DFT results

[DFT-PBEsol] rhombohedral BiNiO3 (R3c) (remark: without LO-TO splitting): maximum zone-center phonon frequency (no LO-TO splitting) = 543 cm^-1
[PET-OMat-S (machine-learned potential)] monoclinic SnSi4Ge5 (Cm) (remark: without LO-TO splitting): maximum zone-center phonon frequency (no LO-TO splitting) = 389 cm^-1
[DFT-PBEsol] NbTeSe, freestanding sheet (remark: without LO-TO splitting): maximum zone-center phonon frequency (no LO-TO splitting) = 282 cm^-1
[Stillinger-Weber (force field)] CdZnSe2 (R3m) (remark: without LO-TO splitting): maximum zone-center phonon frequency (no LO-TO splitting) = 318 cm^-1
[PET-MAD-S 1.6 (machine-learned potential)] SnSi4C5 (R3m) (remark: without LO-TO splitting): maximum zone-center phonon frequency (no LO-TO splitting) = 929 cm^-1
[DFT-PBEsol] CuGaSTe (R3m), -1% uniaxial strain along [0001] (remark: without LO-TO splitting): maximum zone-center phonon frequency (no LO-TO splitting) = 384 cm^-1
[DFT-PBEsol] sinoite (Si2N2O), +2% uniaxial strain along [001] (remark: without LO-TO splitting): maximum zone-center phonon frequency (no LO-TO splitting) = 1062 cm^-1
[vdW-DF-cx] tetragonal HfTiO4 (I-4m2), at 20 GPa (remark: without LO-TO splitting): maximum zone-center phonon frequency (no LO-TO splitting) = 767 cm^-1
[MACE-MPA-0 (machine-learned potential)] orthorhombic LiNiSi2 (Cmcm) (remark: doubtful: it relaxed to a cell whose proportions differ from the given one's by over 8%; without LO-TO splitting): maximum zone-center phonon frequency (no LO-TO splitting) = 402 cm^-1
[PET-OMat-S (machine-learned potential)] cubic Cu7Ni (Fm-3m) (remark: without LO-TO splitting): maximum zone-center phonon frequency (no LO-TO splitting) = 260 cm^-1
[SevenNet-l3i5+D3(BJ) (machine-learned potential)] zinc-blende HfC (F-43m), +2.4% uniaxial strain along [111], other dimensions held (remark: without LO-TO splitting): maximum zone-center phonon frequency (no LO-TO splitting) = 466 cm^-1
[DFT (LDA)] hexagonal ZrBeSi (P63/mmc), -3% biaxial strain in the (11-20) plane (remark: without LO-TO splitting): maximum zone-center phonon frequency (no LO-TO splitting) = 736 cm^-1
[MACE-MPA-0 (machine-learned potential)] cubic Sr2HfPbO6 (Fm-3m) (remark: without LO-TO splitting): maximum zone-center phonon frequency (no LO-TO splitting) = 775 cm^-1
[SevenNet-0 (machine-learned potential)] tetragonal NiHgPb4 (I422) (remark: without LO-TO splitting): maximum zone-center phonon frequency (no LO-TO splitting) = 168 cm^-1
[DFT-PBE] PbLi6Sc (R-3m) (remark: without LO-TO splitting): maximum zone-center phonon frequency (no LO-TO splitting) = 364 cm^-1
[PET-OMAD-S (machine-learned potential)] Sn2SSe, freestanding sheet, -1.2% uniaxial strain along a shortest lattice vector (remark: without LO-TO splitting): maximum zone-center phonon frequency (no LO-TO splitting) = 264 cm^-1
[PET-MAD-S 1.6+D3(BJ) (machine-learned potential)] HfSeS (P-3m1) (remark: without LO-TO splitting): maximum zone-center phonon frequency (no LO-TO splitting) = 319 cm^-1
[DFT-PBE] tetragonal Ba2ZrTiO6 (P4mm), started as Cm (remark: without LO-TO splitting): maximum zone-center phonon frequency (no LO-TO splitting) = 725 cm^-1
[SevenNet-0 (machine-learned potential)] orthorhombic Mn5FeSi2 (Amm2) (remark: doubtful: it relaxed to a cell whose proportions differ from the given one's by over 8%; without LO-TO splitting): maximum zone-center phonon frequency (no LO-TO splitting) = 334 cm^-1
[DFT-PBEsol] spinel Y2CdS4 (Fd-3m) (remark: without LO-TO splitting): maximum zone-center phonon frequency (no LO-TO splitting) = 332 cm^-1
[DFT-PBE] hexagonal TaSiC2 (P63mc) (remark: without LO-TO splitting): maximum zone-center phonon frequency (no LO-TO splitting) = 713 cm^-1
[PBEsol+D3(BJ)] GaTe, sheet, +1% uniaxial strain in its plane, at right angles to a shortest lattice vector (remark: without LO-TO splitting): maximum zone-center phonon frequency (no LO-TO splitting) = 301 cm^-1
[SevenNet-l3i5 (machine-learned potential)] orthorhombic HfZr2SiN4 (Pmm2) (remark: without LO-TO splitting): maximum zone-center phonon frequency (no LO-TO splitting) = 602 cm^-1
[optB88-vdW] rock-salt AgF (Fm-3m) (remark: doubtful; without LO-TO splitting): maximum zone-center phonon frequency (no LO-TO splitting) = 180 cm^-1 [measured: zone-centre TO phonon 5.1 THz (NaCl structure)]
[MACE-MPA-0 (machine-learned potential)] orthorhombic Al3TaO7 (C2221) (remark: without LO-TO splitting): maximum zone-center phonon frequency (no LO-TO splitting) = 972 cm^-1
[PET-MAD-S 1.6+D3(BJ) (machine-learned potential)] rhombohedral Sn3S2Se4 (R3) (remark: without LO-TO splitting): maximum zone-center phonon frequency (no LO-TO splitting) = 311 cm^-1
[DFT-PBEsol] tetragonal RuCoAl2 (P4/mmm) (remark: without LO-TO splitting): maximum zone-center phonon frequency (no LO-TO splitting) = 387 cm^-1
[DFT-PBEsol] cubic Fe3Rh (Fm-3m), on the lattice of Fe3Al (remark: without LO-TO splitting): maximum zone-center phonon frequency (no LO-TO splitting) = 269 cm^-1
[DFT-PBEsol] γ-ZrH (remark: without LO-TO splitting): maximum zone-center phonon frequency (no LO-TO splitting) = 1350 cm^-1
[WC] cubic VFe2Al (Fm-3m), +2% biaxial strain in the (110) plane, other dimensions held (remark: without LO-TO splitting): maximum zone-center phonon frequency (no LO-TO splitting) = 375 cm^-1
[DFT-PBEsol] As2Te3, sheet, +1.5% uniaxial strain along a shortest lattice vector, other dimensions held (remark: without LO-TO splitting): maximum zone-center phonon frequency (no LO-TO splitting) = 208 cm^-1
[DFT-PBE] rhombohedral NaLiNb2O6 (R3) (remark: without LO-TO splitting): maximum zone-center phonon frequency (no LO-TO splitting) = 873 cm^-1